Task: estimate the transition-state theory with Eckart tunneling on CCSD(T)//ωB97X-D3(BJ) result for the gas-phase ligand-exchange reaction SiHF3 + BH3 → SiH2F2 + BH2F (remark: not checked against measurements).
Answer: log10 of the high-pressure-limit rate constant (cm³ molecule⁻¹ s⁻¹) at 100 °C -23.3, log10 of the high-pressure-limit rate constant (cm³ molecule⁻¹ s⁻¹) at 200 °C -21.2, log10 of the high-pressure-limit rate constant (cm³ molecule⁻¹ s⁻¹) at 300 °C -19.7 and log10 of the high-pressure-limit rate constant (cm³ molecule⁻¹ s⁻¹) at 400 °C -18.7

Task: estimate the transition-state theory with Eckart tunneling on PW6B95-D3(BJ)//ωB97X-D3(BJ) result for the gas-phase ligand-exchange reaction SnH2Cl2 + AlH3 → SnH3Cl + AlH2Cl (remark: not checked against measurements; part of the path wasn't followed, so the barrier may be higher; overstated, as the saddle lies below the reactants).
Answer: log10 of the high-pressure-limit rate constant (cm³ molecule⁻¹ s⁻¹) at 100 °C -9.4, log10 of the high-pressure-limit rate constant (cm³ molecule⁻¹ s⁻¹) at 200 °C -9.3, log10 of the high-pressure-limit rate constant (cm³ molecule⁻¹ s⁻¹) at 300 °C -9.3 and log10 of the high-pressure-limit rate constant (cm³ molecule⁻¹ s⁻¹) at 400 °C -9.5

Q: What does transition-state theory with Eckart tunneling on CCSD(T)//ωB97X-D3(BJ) give for the gas-phase metathesis of RhCl3 with SiH3N(CH3)2 to form Rh(N(CH3)2)Cl2 and SiH3Cl (remark: not checked against measurements; in ωB97M-V at 300 °C it's limited by collisions, so only an upper bound; a ground state's spin is unsure; part of the path wasn't followed, so the barrier may be higher; needs a change of spin, so may be far slower; overstated, as the saddle lies below the reactants; its basis overbinds saddles with such heavy atoms, so the barrier is probably too low)?
A: The log10 of the high-pressure-limit rate constant (cm³ molecule⁻¹ s⁻¹) for the singlet pathway at 100 °C is -9.5, the log10 of the high-pressure-limit rate constant (cm³ molecule⁻¹ s⁻¹) for the singlet pathway at 200 °C is -9.5, the log10 of the high-pressure-limit rate constant (cm³ molecule⁻¹ s⁻¹) for the singlet pathway at 300 °C is -9.4 and the log10 of the high-pressure-limit rate constant (cm³ molecule⁻¹ s⁻¹) for the singlet pathway at 400 °C is -9.4.

Task: estimate the transition-state theory with Eckart tunneling on CCSD(T)//ωB97X-D3(BJ) result for the gas-phase silylation GaF3 + SiHCl3 → Ga(SiCl3)F2 + HF (remark: not checked against measurements; its basis overbinds saddles with such heavy atoms, so the barrier is probably too low).
Answer: log10 of the high-pressure-limit rate constant (cm³ molecule⁻¹ s⁻¹) at 100 °C -33.4, log10 of the high-pressure-limit rate constant (cm³ molecule⁻¹ s⁻¹) at 200 °C -29.4, log10 of the high-pressure-limit rate constant (cm³ molecule⁻¹ s⁻¹) at 300 °C -26.7 and log10 of the high-pressure-limit rate constant (cm³ molecule⁻¹ s⁻¹) at 400 °C -24.8

Q: What does transition-state theory with Eckart tunneling on r2SCAN-D4//ωB97X-D3(BJ) give for the gas-phase abstraction Si(CH3)3(N(CH3)2) + Cl → Si(CH2)(CH3)2(N(CH3)2) + HCl (remark: overstated, as the saddle lies below the reactants)?
A: The log10 of the high-pressure-limit rate constant (cm³ molecule⁻¹ s⁻¹) at 100 °C is -9.4, the log10 of the high-pressure-limit rate constant (cm³ molecule⁻¹ s⁻¹) at 200 °C is -9.3, the log10 of the high-pressure-limit rate constant (cm³ molecule⁻¹ s⁻¹) at 300 °C is -9.3 and the log10 of the high-pressure-limit rate constant (cm³ molecule⁻¹ s⁻¹) at 400 °C is -9.3.

Q: What does transition-state theory with Eckart tunneling on PW6B95-D3(BJ)//ωB97X-D3(BJ) give for the gas-phase protolysis RuO(OH)F3 + H2O → RuO(OH)2F2 + HF (remark: the same calculation in ωB97M-V missed its lab check on rates)?
A: The log10 of the high-pressure-limit rate constant (cm³ molecule⁻¹ s⁻¹) at 100 °C is -16.3, the log10 of the high-pressure-limit rate constant (cm³ molecule⁻¹ s⁻¹) at 200 °C is -15.9, the log10 of the high-pressure-limit rate constant (cm³ molecule⁻¹ s⁻¹) at 300 °C is -15.6 and the log10 of the high-pressure-limit rate constant (cm³ molecule⁻¹ s⁻¹) at 400 °C is -15.3.

Q: What does transition-state theory with Eckart tunneling on CCSD(T)//ωB97X-D3(BJ) give for the gas-phase ligand-exchange reaction WO2Cl2 + SiH2I2 → WO2ClI + SiH2ClI (remark: not checked against measurements; its basis overbinds saddles with such heavy atoms, so the barrier is probably too low)?
A: The log10 of the high-pressure-limit rate constant (cm³ molecule⁻¹ s⁻¹) at 100 °C is -28.0, the log10 of the high-pressure-limit rate constant (cm³ molecule⁻¹ s⁻¹) at 200 °C is -25.4, the log10 of the high-pressure-limit rate constant (cm³ molecule⁻¹ s⁻¹) at 300 °C is -23.6 and the log10 of the high-pressure-limit rate constant (cm³ molecule⁻¹ s⁻¹) at 400 °C is -22.4.

Q: What does transition-state theory with Eckart tunneling on PBE0-D3(BJ)//ωB97X-D3(BJ) give for the gas-phase ligand-exchange reaction GeH3Cl + BH3 → GeH4 + BH2Cl (remark: not checked against measurements)?
A: The log10 of the high-pressure-limit rate constant (cm³ molecule⁻¹ s⁻¹) at 100 °C is -16.5, the log10 of the high-pressure-limit rate constant (cm³ molecule⁻¹ s⁻¹) at 200 °C is -15.7, the log10 of the high-pressure-limit rate constant (cm³ molecule⁻¹ s⁻¹) at 300 °C is -15.2 and the log10 of the high-pressure-limit rate constant (cm³ molecule⁻¹ s⁻¹) at 400 °C is -14.7.

Q: What does transition-state theory with Eckart tunneling on r2SCAN-D4//ωB97X-D3(BJ) give for the reaction of RuCl4 with SiH2Cl2 to form Ru(SiHCl2)Cl3 and HCl in the gas phase (remark: not checked against measurements; a ground state's spin is unsure; part of the path wasn't followed, so the barrier may be higher; needs a change of spin, so may be far slower; a path in another spin may be far faster)?
A: The log10 of the high-pressure-limit rate constant (cm³ molecule⁻¹ s⁻¹) for the singlet pathway at 100 °C is -23.9, the log10 of the high-pressure-limit rate constant (cm³ molecule⁻¹ s⁻¹) for the singlet pathway at 200 °C is -21.8, the log10 of the high-pressure-limit rate constant (cm³ molecule⁻¹ s⁻¹) for the singlet pathway at 300 °C is -20.5 and the log10 of the high-pressure-limit rate constant (cm³ molecule⁻¹ s⁻¹) for the singlet pathway at 400 °C is -19.5.

Task: estimate the transition-state theory with Eckart tunneling on r2SCAN-D4//ωB97X-D3(BJ) result for the gas-phase ligand-exchange reaction WH(O)2Cl + AlH3 → WH2(O)2 + AlH2Cl (remark: not checked against measurements; in ωB97M-V at 300 °C it's limited by collisions, so only an upper bound; overstated, as the saddle lies below the reactants; the pair may be trapped as a complex).
Answer: log10 of the high-pressure-limit rate constant (cm³ molecule⁻¹ s⁻¹) at 100 °C -9.4, log10 of the high-pressure-limit rate constant (cm³ molecule⁻¹ s⁻¹) at 200 °C -9.4, log10 of the high-pressure-limit rate constant (cm³ molecule⁻¹ s⁻¹) at 300 °C -9.3 and log10 of the high-pressure-limit rate constant (cm³ molecule⁻¹ s⁻¹) at 400 °C -9.3

Task: estimate the transition-state theory with Eckart tunneling on ωB97M-V//ωB97X-D3(BJ) result for the gas-phase insertion TiI4 + GeH2 → Ti(GeH2I)I3 (remark: this method missed its lab check on rates; in ωB97M-V at 300 °C it's limited by collisions, so only an upper bound; overstated, as the saddle lies below the reactants; may be far slower at low pressure).
Answer: log10 of the high-pressure-limit rate constant (cm³ molecule⁻¹ s⁻¹) at 100 °C -9.6, log10 of the high-pressure-limit rate constant (cm³ molecule⁻¹ s⁻¹) at 200 °C -9.5, log10 of the high-pressure-limit rate constant (cm³ molecule⁻¹ s⁻¹) at 300 °C -9.5 and log10 of the high-pressure-limit rate constant (cm³ molecule⁻¹ s⁻¹) at 400 °C -9.4

Task: estimate the transition-state theory with Eckart tunneling on PBE0-D3(BJ)//ωB97X-D3(BJ) result for the gas-phase protolysis Pt(MeCp)(CH3)3 + (CH3)2NNH2 → Pt(CH3N(CH3)NH)(MeCp)(CH3)2 + CH4 (remark: the same calculation in ωB97M-V missed its lab check on rates).
Answer: log10 of the high-pressure-limit rate constant (cm³ molecule⁻¹ s⁻¹) at 100 °C -41.2, log10 of the high-pressure-limit rate constant (cm³ molecule⁻¹ s⁻¹) at 200 °C -36.2, log10 of the high-pressure-limit rate constant (cm³ molecule⁻¹ s⁻¹) at 300 °C -32.7 and log10 of the high-pressure-limit rate constant (cm³ molecule⁻¹ s⁻¹) at 400 °C -30.2

Q: What does transition-state theory with Eckart tunneling on ωB97M-V//ωB97X-D3(BJ) give for the gas-phase ligand exchange RuHCl(CO)3 + SiH4 → RuH2(CO)3 + SiH3Cl (remark: not checked against measurements; overstated, as the saddle lies below the reactants)?
A: The log10 of the high-pressure-limit rate constant (cm³ molecule⁻¹ s⁻¹) at 100 °C is -14.8, the log10 of the high-pressure-limit rate constant (cm³ molecule⁻¹ s⁻¹) at 200 °C is -14.6, the log10 of the high-pressure-limit rate constant (cm³ molecule⁻¹ s⁻¹) at 300 °C is -14.4 and the log10 of the high-pressure-limit rate constant (cm³ molecule⁻¹ s⁻¹) at 400 °C is -14.3.

Task: estimate the transition-state theory with Eckart tunneling on PBE0-D3(BJ)//ωB97X-D3(BJ) result for the gas-phase reaction Mo(CH3O)2F4 + CH3OH → Mo(CH3O)3F3 + HF (remark: the same calculation in ωB97M-V missed its lab check on rates).
Answer: log10 of the high-pressure-limit rate constant (cm³ molecule⁻¹ s⁻¹) at 100 °C -21.4, log10 of the high-pressure-limit rate constant (cm³ molecule⁻¹ s⁻¹) at 200 °C -20.1, log10 of the high-pressure-limit rate constant (cm³ molecule⁻¹ s⁻¹) at 300 °C -19.2 and log10 of the high-pressure-limit rate constant (cm³ molecule⁻¹ s⁻¹) at 400 °C -18.5

Q: What does transition-state theory with Eckart tunneling on ωB97M-V//ωB97X-D3(BJ) give for the gas-phase reaction MoOCl4 + CH3SH → MoO(CH3S)Cl3 + HCl (remark: this method missed its lab check on rates)?
A: The log10 of the high-pressure-limit rate constant (cm³ molecule⁻¹ s⁻¹) at 100 °C is -17.1, the log10 of the high-pressure-limit rate constant (cm³ molecule⁻¹ s⁻¹) at 200 °C is -16.5, the log10 of the high-pressure-limit rate constant (cm³ molecule⁻¹ s⁻¹) at 300 °C is -16.1 and the log10 of the high-pressure-limit rate constant (cm³ molecule⁻¹ s⁻¹) at 400 °C is -15.8.

Q: What does transition-state theory with Eckart tunneling on PBE0-D3(BJ)//ωB97X-D3(BJ) give for the gas-phase oxidative addition Mo(EtCp)2 + H2 → MoH2(EtCp)2 (remark: the same calculation in ωB97M-V missed its lab check on rates; needs a change of spin, so may be far slower; may be far slower at low pressure; a path in another spin may be far faster)?
A: The log10 of the HPL rate coefficient (cm³ molecule⁻¹ s⁻¹) on the triplet PES at 100 °C is -20.8, the log10 of the HPL rate coefficient (cm³ molecule⁻¹ s⁻¹) on the triplet PES at 200 °C is -18.7, the log10 of the HPL rate coefficient (cm³ molecule⁻¹ s⁻¹) on the triplet PES at 300 °C is -17.4 and the log10 of the HPL rate coefficient (cm³ molecule⁻¹ s⁻¹) on the triplet PES at 400 °C is -16.5.

Q: What does transition-state theory with Eckart tunneling on PBE0-D3(BJ)//ωB97X-D3(BJ) give for the gas-phase abstraction Ni(EtCp)2 + CH3 → Ni(cyclo[C(CH2CH2)CHCHCHCH])(EtCp) + CH4 (remark: not checked against measurements; spin-contaminated)?
A: The log10 of the high-pressure-limit rate constant (cm³ molecule⁻¹ s⁻¹) at 100 °C is -18.7, the log10 of the high-pressure-limit rate constant (cm³ molecule⁻¹ s⁻¹) at 200 °C is -17.8, the log10 of the high-pressure-limit rate constant (cm³ molecule⁻¹ s⁻¹) at 300 °C is -17.1 and the log10 of the high-pressure-limit rate constant (cm³ molecule⁻¹ s⁻¹) at 400 °C is -16.6.

Q: What does transition-state theory with Eckart tunneling on ωB97M-V//ωB97X-D3(BJ) give for the protolysis SnCl2 + CH3C(O)OH → Sn(CH3C(O)O)Cl + HCl (gas phase) (remark: this method missed its lab check on rates)?
A: The log10 of the high-pressure-limit rate constant (cm³ molecule⁻¹ s⁻¹) at 100 °C is -14.6, the log10 of the high-pressure-limit rate constant (cm³ molecule⁻¹ s⁻¹) at 200 °C is -14.6, the log10 of the high-pressure-limit rate constant (cm³ molecule⁻¹ s⁻¹) at 300 °C is -14.6 and the log10 of the high-pressure-limit rate constant (cm³ molecule⁻¹ s⁻¹) at 400 °C is -14.5.

Task: estimate the transition-state theory with Eckart tunneling on PBE0-D3(BJ)//ωB97X-D3(BJ) result for the gas-phase ligand-exchange reaction SiHCl(CH3)2 + AlH3 → SiH2ClCH3 + AlH2(CH3) (remark: not checked against measurements).
Answer: log10 of the high-pressure-limit rate constant (cm³ molecule⁻¹ s⁻¹) at 100 °C -23.7, log10 of the high-pressure-limit rate constant (cm³ molecule⁻¹ s⁻¹) at 200 °C -21.7, log10 of the high-pressure-limit rate constant (cm³ molecule⁻¹ s⁻¹) at 300 °C -20.4 and log10 of the high-pressure-limit rate constant (cm³ molecule⁻¹ s⁻¹) at 400 °C -19.4

Q: What does transition-state theory with Eckart tunneling on ωB97M-V//ωB97X-D3(BJ) give for the gas-phase reaction Ta(CH3O)2(NH2)3 + NH3 → Ta(CH3O)(NH2)4 + CH3OH (remark: this method missed its lab check on rates)?
A: The log10 of the high-pressure-limit rate constant (cm³ molecule⁻¹ s⁻¹) at 100 °C is -21.6, the log10 of the high-pressure-limit rate constant (cm³ molecule⁻¹ s⁻¹) at 200 °C is -20.0, the log10 of the high-pressure-limit rate constant (cm³ molecule⁻¹ s⁻¹) at 300 °C is -18.9 and the log10 of the high-pressure-limit rate constant (cm³ molecule⁻¹ s⁻¹) at 400 °C is -18.2.

Q: What does transition-state theory with Eckart tunneling on PW6B95-D3(BJ)//ωB97X-D3(BJ) give for the gas-phase oxidative addition Rh(hfac)(CO)2 + N2H4 → Rh(hfac)(NH2)2(CO)2 (hfac: hexafluoroacetylacetonate) (remark: the same calculation in ωB97M-V missed its lab check on rates; spin-contaminated; may be far slower at low pressure)?
A: The log10 of the high-pressure-limit rate constant (cm³ molecule⁻¹ s⁻¹) at 100 °C is -40.8, the log10 of the high-pressure-limit rate constant (cm³ molecule⁻¹ s⁻¹) at 200 °C is -35.2, the log10 of the high-pressure-limit rate constant (cm³ molecule⁻¹ s⁻¹) at 300 °C is -31.4 and the log10 of the high-pressure-limit rate constant (cm³ molecule⁻¹ s⁻¹) at 400 °C is -28.8.

Q: What does transition-state theory with Eckart tunneling on PBE0-D3(BJ)//ωB97X-D3(BJ) give for the gas-phase protolysis WO2Cl2 + CH3C(O)OH → WO2(CH3C(O)O)Cl + HCl (remark: the same calculation in ωB97M-V missed its lab check on rates; a lower saddle may exist)?
A: The log10 of the high-pressure-limit rate constant (cm³ molecule⁻¹ s⁻¹) at 100 °C is -18.7, the log10 of the high-pressure-limit rate constant (cm³ molecule⁻¹ s⁻¹) at 200 °C is -17.9, the log10 of the high-pressure-limit rate constant (cm³ molecule⁻¹ s⁻¹) at 300 °C is -17.3 and the log10 of the high-pressure-limit rate constant (cm³ molecule⁻¹ s⁻¹) at 400 °C is -16.9.

Q: What does transition-state theory with Eckart tunneling on PBE0-D3(BJ)//ωB97X-D3(BJ) give for the gas-phase protolysis Pt(MeCp)(CH3)3 + (CH3)3CNH2 → Pt((CH3)3CNH)(MeCp)(CH3)2 + CH4 (remark: the same calculation in ωB97M-V missed its lab check on rates)?
A: The log10 of the high-pressure-limit rate constant (cm³ molecule⁻¹ s⁻¹) at 100 °C is -40.0, the log10 of the high-pressure-limit rate constant (cm³ molecule⁻¹ s⁻¹) at 200 °C is -35.1, the log10 of the high-pressure-limit rate constant (cm³ molecule⁻¹ s⁻¹) at 300 °C is -31.8 and the log10 of the high-pressure-limit rate constant (cm³ molecule⁻¹ s⁻¹) at 400 °C is -29.4.

Task: estimate the transition-state theory with Eckart tunneling on ωB97M-V//ωB97X-D3(BJ) result for the gas-phase ligand exchange SiHBr3 + BH3 → SiH2Br2 + BH2Br (remark: not checked against measurements).
Answer: log10 of the high-pressure-limit rate constant (cm³ molecule⁻¹ s⁻¹) at 100 °C -20.7, log10 of the high-pressure-limit rate constant (cm³ molecule⁻¹ s⁻¹) at 200 °C -19.2, log10 of the high-pressure-limit rate constant (cm³ molecule⁻¹ s⁻¹) at 300 °C -18.1 and log10 of the high-pressure-limit rate constant (cm³ molecule⁻¹ s⁻¹) at 400 °C -17.3